Simulation summary

We ran r²SCAN on SrPbScBiO6 (R3, No. 146) and found that its CBM effective mass is 0.63 m_e.
When TiSiO4 (P63mc) is calculated with BEEF-vdW, the CBM effective mass is 2.91 m_e.